* amorphous In-Ga-Zn-O (In:Ga:Zn = 1:4:1), O atom (bonded to 4 Ga; 3.67 Å from the defect) at interstitial H (charge -1; as a hydroxyl; nearest metals Zn at 2.3 Å, Ga at 2.3 Å, In at 2.5 Å, Ga at 2.8 Å and Ga at 3.0 Å): HSE06 on r2SCAN geometries (remark: such values missed their lab check; a learned potential made the glass; metals trap two of the electrons, and in HSE06 such forms are almost never as stable as charge +1) C_Q (e²qQ/h) of ¹⁷O 2.13 MHz
* amorphous In-Ga-Zn-O (In:Ga:Zn = 5:1:3), O atom (bonded to 2 In and 2 Zn; 3.54 Å from the defect) at an O vacancy with one H 2.5 Å away (charge -1; as H on metal; the missing O was bonded to 2 In, 1 Ga and 1 Zn; the metals nearest to the vacant site are In at 1.8 Å, In at 1.9 Å, In at 2.7 Å, In at 3.3 Å and Ga at 3.6 Å): r²SCAN (remark: such values missed their lab check; a learned potential made the glass; it may ionize in a larger cell; metals trap two of the electrons, and in HSE06 such forms are almost never as stable as charge +1) C_Q (e²qQ/h) of ¹⁷O -2.25 MHz, η (EFG) 0.80
* amorphous In-Zn oxide (In:Zn = 1:1), O atom (bonded to 3 In and 1 Zn; 2.63 Å from the defect) at interstitial H (charge -1; as a hydroxyl; nearest metals In at 2.5 Å, In at 2.5 Å, In at 2.7 Å, Zn at 2.8 Å and In at 2.9 Å): r²SCAN (remark: such values missed their lab check; a learned potential made the glass; it may ionize in a larger cell; metals trap two of the electrons, and in HSE06 such forms are almost never as stable as charge +1) C_Q (e²qQ/h) of ¹⁷O 2.12 MHz, η (EFG) 0.39
* amorphous In-Ga-Zn-O (In:Ga:Zn = 5:1:6), O atom (bonded to 3 In; to 4 In without the defect; 2.38 Å from the defect) at an O vacancy holding one H (charge -1; as H on metal; the missing O was bonded to 4 In; nearest metals In at 1.5 Å, In at 2.1 Å, In at 2.2 Å, In at 2.5 Å and Zn at 3.7 Å): LAK on r2SCAN geometries (remark: such values missed their lab check; a learned potential made the glass; it may ionize in a larger cell; metals trap two of the electrons, and in HSE06 such forms are almost never as stable as charge +1) C_Q (e²qQ/h) of ¹⁷O 4.58 MHz
* a-GaZnO (Ga:Zn = 5:1), O atom (bonded to 3 Ga at 1.86 to 1.88 Å), no defects, quench #7: HSE06 on r2SCAN geometries (remark: such values missed their lab check; a learned potential made the glass) C_Q (e²qQ/h) of ¹⁷O 6.34 MHz
* amorphous In-Ga-Zn-O (In:Ga:Zn = 4:1:1), O atom (bonded to 3 In; 3.10 Å from the defect) at an O vacancy holding one H (charge -1; as H on metal; the missing O was bonded to 4 In; nearest metals In at 1.9 Å, In at 1.9 Å, In at 2.2 Å, In at 2.7 Å and In at 3.9 Å): LAK on r2SCAN geometries (remark: such values missed their lab check; a learned potential made the glass; it may ionize in a larger cell; metals trap two of the electrons, and in HSE06 such forms are almost never as stable as charge +1) C_Q (e²qQ/h) of ¹⁷O 4.66 MHz
* amorphous In2O3, O atom (bonded to 4 In; 3.21 Å from the defect) at two interstitial H from a split H2 (charge 0; as one H on metal and a hydroxyl; the metals nearest to either H are In at 1.7 Å, In at 2.7 Å, In at 2.8 Å, In at 2.9 Å and In at 3.2 Å): HSE06 on r2SCAN geometries (remark: such values missed their lab check; a learned potential made the glass; includes a lasting rearrangement of the glass) C_Q (e²qQ/h) of ¹⁷O -1.79 MHz
* amorphous Ga$_2$O$_3$, O atom (bonded to 3 Ga; 2.69 Å from the defect) (the higher in coupling of 2 such) at an O vacancy (charge +2; the missing O was bonded to 3 Ga; nearest metals Ga at 1.9 Å, Ga at 2.4 Å, Ga at 2.7 Å, Ga at 3.0 Å and Ga at 3.2 Å): LAK on r2SCAN geometries (remark: such values missed their lab check; a learned potential made the glass) C_Q (e²qQ/h) of ¹⁷O 5.87 MHz
* a-InGaO (In:Ga = 2:1), O atom (bonded to 4 In; 3.02 Å from the defect) at an O vacancy (charge 0; the missing O was bonded to 3 In and 1 Ga; nearest metals In at 2.0 Å, In at 2.1 Å, In at 2.1 Å, Ga at 2.3 Å and Ga at 4.0 Å): r²SCAN (remark: such values missed their lab check; a learned potential made the glass; it may ionize in a larger cell) C_Q (e²qQ/h) of ¹⁷O -1.59 MHz, η (EFG) 0.21
* amorphous In-Ga-Zn-O (In:Ga:Zn = 2:1:2), O atom (neighbours Ga at 1.90 Å (which has 4 O), Zn at 2.07 Å (5 O), In at 2.08 Å (4 O), Zn at 2.08 Å (3 O); 2.57 Å from the defect) at interstitial H (charge -1; as H on metal; nearest metals Zn at 1.6 Å, In at 2.1 Å, In at 2.6 Å, In at 3.0 Å and In at 3.4 Å): r²SCAN (remark: such values missed their lab check; a learned potential made the glass; usually not the lowest form at this charge) C_Q (e²qQ/h) of ¹⁷O 2.54 MHz, η (EFG) 0.78
* amorphous In-Ga-Zn-O (In:Ga:Zn = 2:1:3), O atom (bonded to 4 Zn at 1.94 to 2.17 Å), no defects, quench #7: r²SCAN (remark: such values missed their lab check; a learned potential made the glass) C_Q (e²qQ/h) of ¹⁷O 3.46 MHz, η (EFG) 0.44
* amorphous In-Ga-Zn-O (In:Ga:Zn = 3:2:1), O atom (bonded to 1 In and 3 Ga; 2.81 Å from the defect) at an O vacancy holding one H (charge -1; as H on metal; the missing O was bonded to 2 In and 2 Ga; nearest metals Ga at 1.6 Å, Ga at 1.7 Å, In at 2.5 Å, In at 2.9 Å and In at 3.5 Å): LAK on r2SCAN geometries (remark: such values missed their lab check; a learned potential made the glass; metals trap two of the electrons, and in HSE06 such forms are almost never as stable as charge +1; includes a lasting rearrangement of the glass) C_Q (e²qQ/h) of ¹⁷O 2.21 MHz
* amorphous Ga-Zn oxide (Ga:Zn = 1:2), O atom (bonded to 1 Ga and 2 Zn; 3.15 Å from the defect) at interstitial H (charge +1; as a hydroxyl; nearest metals Zn at 2.4 Å, Zn at 2.5 Å, Zn at 2.6 Å, Zn at 3.2 Å and Zn at 3.2 Å): HSE06 on r2SCAN geometries (remark: such values missed their lab check; a learned potential made the glass) C_Q (e²qQ/h) of ¹⁷O 4.88 MHz
* amorphous In-Ga-Zn-O (In:Ga:Zn = 2:3:1), O atom (bonded to 2 In and 2 Zn; 3.19 Å from the defect) at an O vacancy holding one H (charge +1; as H on metal; the missing O was bonded to 1 In, 2 Ga and 1 Zn; nearest metals Ga at 1.8 Å, Zn at 2.2 Å, In at 2.4 Å, Ga at 3.1 Å and Zn at 3.5 Å): LAK on r2SCAN geometries (remark: such values missed their lab check; a learned potential made the glass; includes a lasting rearrangement of the glass) C_Q (e²qQ/h) of ¹⁷O -3.16 MHz
* a-InZnO (In:Zn = 1:2), O atom (of a hydroxyl; neighbours Zn at 1.99 Å (which has 4 O), Zn at 2.14 Å (5 O), In at 2.39 Å (6 O); H at 0.975 Å; 0.97 Å from the defect) at interstitial H (charge -1; as a hydroxyl; nearest metals Zn at 2.4 Å, In at 2.5 Å, Zn at 2.6 Å, In at 2.7 Å and Zn at 2.7 Å): r²SCAN (remark: such values missed their lab check; a learned potential made the glass; it may ionize in a larger cell; metals trap two of the electrons, and in HSE06 such forms are almost never as stable as charge +1) C_Q (e²qQ/h) of ¹⁷O -6.35 MHz, η (EFG) 0.16
* a-InGaO (In:Ga = 3:1), O atom (bonded to 2 In and 1 Ga; 2.95 Å from the defect) at an O vacancy (charge 0; the missing O was bonded to 3 In; nearest metals In at 1.6 Å, In at 1.8 Å, In at 2.3 Å, Ga at 3.6 Å and In at 3.8 Å): HSE06 on r2SCAN geometries (remark: such values missed their lab check; a learned potential made the glass) C_Q (e²qQ/h) of ¹⁷O 6.59 MHz
* amorphous In-Ga-Zn-O (In:Ga:Zn = 1:3:2), O atom (bonded to 1 Ga and 2 Zn; 3.28 Å from the defect) at interstitial H (charge +1; as a hydroxyl; nearest metals Ga at 2.3 Å, Zn at 2.4 Å, Zn at 2.4 Å, Ga at 2.7 Å and Zn at 2.7 Å): LAK on r2SCAN geometries (remark: such values missed their lab check; a learned potential made the glass) C_Q (e²qQ/h) of ¹⁷O 5.02 MHz
* amorphous In-Ga-Zn-O (In:Ga:Zn = 1:2:1), O atom (bonded to 2 Ga and 2 Zn; 2.97 Å from the defect) at interstitial H (charge -1; as H on metal; nearest metals Ga at 1.6 Å, Zn at 2.2 Å, Zn at 2.6 Å, Ga at 3.1 Å and Ga at 3.2 Å): LAK on r2SCAN geometries (remark: such values missed their lab check; a learned potential made the glass; usually not the lowest form at this charge; includes a lasting rearrangement of the glass) C_Q (e²qQ/h) of ¹⁷O 1.45 MHz
* amorphous In-Ga-Zn-O (In:Ga:Zn = 1:3:6), O atom (neighbours Ga at 1.84 Å (which has 4 O), Zn at 1.91 Å (4 O), Zn at 2.07 Å (4 O); 2.6 Å from the defect) at interstitial H (charge -1; as H on metal; nearest metals Zn at 1.6 Å, Zn at 1.8 Å, Ga at 2.5 Å, Zn at 3.1 Å and Zn at 3.3 Å): r²SCAN (remark: such values missed their lab check; a learned potential made the glass; usually not the lowest form at this charge) C_Q (e²qQ/h) of ¹⁷O 4.56 MHz, η (EFG) 0.09
* amorphous Ga-Zn oxide (Ga:Zn = 1:1), O atom (bonded to 2 Ga and 1 Zn; to 2 Ga and 2 Zn without the defect; 3.78 Å from the defect) at an O vacancy (charge +2; the missing O was bonded to 2 Ga and 1 Zn; nearest metals Ga at 1.6 Å, Ga at 2.0 Å, Zn at 2.0 Å, Zn at 3.0 Å and Zn at 3.4 Å): HSE06 on r2SCAN geometries (remark: such values missed their lab check; a learned potential made the glass; includes a lasting rearrangement of the glass) C_Q (e²qQ/h) of ¹⁷O 4.89 MHz
* a-InGaO (In:Ga = 1:5), O atom (bonded to 3 Ga at 1.84 to 1.87 Å), no defects, quench #6: r²SCAN (remark: such values missed their lab check; a learned potential made the glass) C_Q (e²qQ/h) of ¹⁷O 4.86 MHz, η (EFG) 0.15
* amorphous In-Ga-Zn oxide (In:Ga:Zn = 10:1:1), O atom (bonded to 3 In and 1 Zn; 3.02 Å from the defect) at an O vacancy holding two H (charge 0; as two H on metals; the missing O was bonded to 2 Ga and 1 Zn; nearest metals Ga at 1.6 Å, Ga at 2.1 Å, Zn at 2.1 Å, Ga at 3.2 Å and In at 3.5 Å): r²SCAN (remark: such values missed their lab check; a learned potential made the glass; includes a lasting rearrangement of the glass) C_Q (e²qQ/h) of ¹⁷O 2.82 MHz, η (EFG) 0.16
* a-InGaZnO$_4$ obtained at a quenching rate of 3 K ps⁻¹, O atom (bonded to 2 In and 2 Zn; 3.55 Å from the defect) at interstitial H (charge +1; as a hydroxyl; nearest metals Ga at 2.4 Å, Zn at 2.5 Å, In at 2.6 Å, In at 3.1 Å and Zn at 3.1 Å): HSE06 on r2SCAN geometries (remark: such values missed their lab check; a learned potential made the glass) C_Q (e²qQ/h) of ¹⁷O 4.15 MHz
* amorphous In-Ga oxide (In:Ga = 1:2), O atom (bonded to 2 In and 1 Ga at 1.85 to 2.09 Å), defect-free, quenched sample 8: HSE06 on r2SCAN geometries (remark: such values missed their lab check; a learned potential made the glass) C_Q (e²qQ/h) of ¹⁷O 6.14 MHz
* a-InGaO (In:Ga = 1:1), O atom (bonded to 1 In and 2 Ga; 2.82 Å from the defect) at an O vacancy with one H 2.1 Å away (charge -1; as H on metal; the missing O was bonded to 3 Ga; the metals nearest to the vacant site are Ga at 1.7 Å, In at 1.7 Å, Ga at 2.7 Å, Ga at 3.3 Å and Ga at 3.4 Å): LAK on r2SCAN geometries (remark: such values missed their lab check; a learned potential made the glass; metals trap two of the electrons, and in HSE06 such forms are almost never as stable as charge +1; includes a lasting rearrangement of the glass) C_Q (e²qQ/h) of ¹⁷O 5.28 MHz
* a-InZnO (In:Zn = 1:5), O atom (neighbours Zn at 1.89 Å (which has 3 O), Zn at 1.95 Å (4 O), Zn at 1.98 Å (4 O), Zn at 2.03 Å (4 O); 3.03 Å from the defect) at an O vacancy with one H 2.6 Å away (charge +1; as H on metal; the missing O was bonded to 1 In and 3 Zn; the metals nearest to the vacant site are Zn at 2.4 Å, Zn at 2.6 Å, Zn at 2.7 Å, In at 2.9 Å and Zn at 3.1 Å): r²SCAN (remark: such values missed their lab check; a learned potential made the glass; includes a lasting rearrangement of the glass) C_Q (e²qQ/h) of ¹⁷O 3.41 MHz, η (EFG) 0.61
* amorphous In-Zn oxide (In:Zn = 2:1), O atom (bonded to 2 In and 2 Zn; 3.16 Å from the defect) at interstitial H (charge -1; as H on metal; nearest metals Zn at 1.7 Å, In at 1.9 Å, In at 2.7 Å, In at 3.1 Å and In at 3.2 Å): HSE06 on r2SCAN geometries (remark: such values missed their lab check; a learned potential made the glass; usually not the lowest form at this charge; the sign means little, as η is near 1) C_Q (e²qQ/h) of ¹⁷O 2.22 MHz
* a-GaZnO (Ga:Zn = 2:1), O atom (bonded to 3 Ga at 1.79 to 2.02 Å), no defects, quench #6: HSE06 on r2SCAN geometries (remark: such values missed their lab check; a learned potential made the glass) C_Q (e²qQ/h) of ¹⁷O 5.37 MHz
* a-InZnO (In:Zn = 5:1), O atom (bonded to 4 In; 3.45 Å from the defect) at an O vacancy (charge +2; the missing O was bonded to 3 In; nearest metals In at 1.9 Å, In at 2.0 Å, In at 2.2 Å, In at 3.7 Å and In at 3.9 Å): LAK on r2SCAN geometries (remark: such values missed their lab check; a learned potential made the glass) C_Q (e²qQ/h) of ¹⁷O 2.52 MHz
* amorphous Ga-Zn oxide (Ga:Zn = 1:5), O atom (bonded to 4 Zn; 3.79 Å from the defect) at an O vacancy (charge +2; the missing O was bonded to 4 Zn; nearest metals Zn at 2.3 Å, Zn at 2.4 Å, Zn at 2.6 Å, Zn at 3.3 Å and Zn at 3.4 Å): HSE06 on r2SCAN geometries (remark: such values missed their lab check; a learned potential made the glass; the sign means little, as η is near 1) C_Q (e²qQ/h) of ¹⁷O 1.06 MHz